crystal & symmetry & case & theory & remark & result \\
\hline
AgNi₃Co₄ & P2/m, #10 & neutral nickel-site vacancy (next to 8 Co and 4 Ni), relative to the pure elements, supercell of 32 atoms & MACE-MPA-0 (machine-learned potential) & - & formation energy 1.8 eV \\
ZrMgLi₂Se₄ & P2/m, #10 & - & DD-r2SCANH & - & calculated band gap 1.3 eV \\
MnFe3Co & Imm2 & (010) surface, 3.5 Å film & HSE & doubtful & work function 4.3 eV \\
CoRu₅Sc₆ & Immm, #71 & - & MACE-MPA-0 (machine-learned potential) & without LO-TO splitting & highest zone-center phonon frequency 244 cm-1 \\
La2Sc & R32 & (10-10) surface, 3.6 Å film & r²SCAN & - & work function 2.7 eV \\
HfTaSi & P4/nmm & (100) surface, 9.5 Å film & LDA & doubtful: it includes the strain energy of another functional's geometry & surface energy 2.9 J/m2 \\
InAu₂Gd(1 1 0) & Fm-3m, #225 & 7.3 Å slab & SevenNet-l3i5 (machine-learned potential) & - & surface energy 0.6 J/m2 \\
TlRbS(11-20) & P3m1, #156 & 4.3 Å slab & HISS & - & ionization energy 4.2 eV \\